Simulation summary

r2SCAN meta-GGA run on WMo3 [C2/m], (20-1) surface, ending in Mo over Mo, W, Mo, Mo, Mo, Mo, W and W finished: electron work function = 3.81 eV
r2SCAN meta-GGA run on Ag2SrGe2 [I4/mmm], (101) facet, Ag termination above Ge finished: electron work function = 4.67 eV
r2SCAN meta-GGA run on Os2HoSi2 [I4/mmm], (101) facet, half a plane of Ho termination above Os finished: electron work function = 3.91 eV
r2SCAN meta-GGA run on gamma-brass Zn8Au5, (110) facet, AuZn termination above Au2Zn2 finished: electron work function = 4.63 eV
r2SCAN meta-GGA run on Sn3Sr5 [I4/mcm], (001) facet, Sn termination above 2 Sr finished: electron work function = 4.15 eV
r2SCAN meta-GGA run on B8 aluminum arsenide, (0001) facet, half a plane of As termination above Al finished: electron work function = 5.47 eV
r2SCAN meta-GGA run on IrLaGe [I41md], (001) facet, half a plane of La termination above Ge finished: electron work function = 2.88 eV
r2SCAN meta-GGA run on Al6Tc [Cmcm], (110) facet, Al termination above 2 Al finished: electron work function = 4.31 eV
r2SCAN meta-GGA run on V-phase AlSc2Si2, (110) facet, half a plane of Al termination above Sc finished: electron work function = 3.92 eV
r2SCAN meta-GGA run on BaMg12 [I4/mmm], (110) surface, ending in BaMg2 over 2 Mg finished: electron work function = 2.92 eV
r2SCAN meta-GGA run on RhMn3Se6 [R3], (01-12) facet, Se termination above Se and 2 Mn finished: electron work function = 5.13 eV
r2SCAN meta-GGA run on Cu2Rh [P-3m1], (10-10) facet, half a plane of Rh termination above Cu finished: electron work function = 4.72 eV
r2SCAN meta-GGA run on SnMnSb2O8 [Cmmm], (010) facet, 2 O termination above MnSnSb2O4 finished: electron work function = 5.54 eV
r2SCAN+rVV10 run on SnHgSe [P3m1], (10-10) facet, Hg termination above Sn finished: electron work function = 3.81 eV
r2SCAN meta-GGA run on SnIn2Mg [P4mm], (001) facet, In termination above In and Mg finished: electron work function = 4.05 eV
r2SCAN meta-GGA run on SnAu2Ho2 [P42/mnm], (001) facet, half a plane of Sn termination above Au finished: electron work function = 4.12 eV
r2SCAN meta-GGA run on C40 NbSi2 [P6222], (10-10) surface, ending in 2 Si over Si finished: electron work function = 4.41 eV; vs observed: NbSi2 (P6222): work function 4.34 eV
r2SCAN meta-GGA run on LaBa5O6 [C2/m], (131) facet, O termination above Ba5LaO4 finished: electron work function = 2.54 eV
r2SCAN meta-GGA run on Pt2Mo-type Ni2V, (011) facet, Ni termination above V finished: electron work function = 4.94 eV
r2SCAN meta-GGA run on Nb5ZrC5 [C2/m], (001) facet, Nb termination above NbC finished: electron work function = 3.01 eV
r2SCAN meta-GGA run on Cu10Hg3Zn2Sn5S20 [C2], (11-4) surface, ending in Hg3Zn2Sn5S10 over Cu10S10 finished: electron work function = 5.26 eV
r2SCAN meta-GGA run on CuNi3 [P-6m2], (0001) facet, Cu termination above Ni finished: electron work function = 4.97 eV
r2SCAN meta-GGA run on W3B2 [P4/mbm], (110) facet, half a plane of B termination above W2B2 finished: electron work function = 4.99 eV
r2SCAN meta-GGA run on B2 MgAu [Pm-3m], (111) surface, ending in Mg over Au finished: electron work function = 3.45 eV